Calculated properties

Be-substituted polar orthorhombic ZrO2 with Be on 3.12% of cation sites and 1.56% of the O sites vacant to compensate it, biaxially strained (0%) (111) film, single Zr31BeO63 SQS, coherent polarization reversal, O-crossing path through Pbcm (cation planes traversed)
functional: r2SCAN+rVV10
V‡ per cation site: 33.27 Å^3
calculated band gap (at the transition state): 3.6 eV

Si(100)-(2×1), with one Cl on each dimer atom, C atom (in C4H10AlO; bonded to 3 H and Al) of reacted AlMe2(OiPr) (split into C4H10AlClO (with Cl from the slab, with no bond to the surface) and CH3 (on Si)), coverage 0.85 per nm²
functional: r2SCAN ΔSCF on r2SCAN+rVV10 geometries
remark: not checked against measurements; other products may be lower
initial-state part of the C 1s shift (relative to C bonded to 3 H and Al in gaseous AlMe2(OiPr)): 0.50 eV

Si(SiH3)(OH)2-H + CH3COOOH reaction (Si-H oxidation in water, cluster model of Si), stepwise oxidation mechanism, 3 additional explicit waters, etchant concentration 1 mol/L
functional: r2SCAN-D4/SMD//B3LYP-D4
remark: this method missed its lab check
ΔG of the adduct intermediate with respect to the separate reactants at 25 °C: 40.6 kJ mol⁻¹
Gibbs energy at 25 °C of the 2nd TS (forming bond H–O, breaking bonds Si–H and O–O) minus that of the separated reactants: 48.5 kJ mol⁻¹

gaseous SiClBr2I, name: dibromochloroiodosilane
functional: binary-encounter-Bethe (BEB) theory on G0W0 levels//ωB97X-D3(BJ)
remark: not checked against measurements
electron collisional ionisation rate coefficient in a Maxwellian plasma with kT_e = 2 eV: 5.9e-16 m³/s
electron collisional ionisation rate coefficient in a Maxwellian plasma with kT_e = 3 eV: 5e-15 m³/s
electron collisional ionisation rate coefficient in a Maxwellian plasma with kT_e = 5 eV: 3.2e-14 m³/s
electron collisional ionisation rate coefficient in a Maxwellian plasma with kT_e = 10 eV: 1.6e-13 m³/s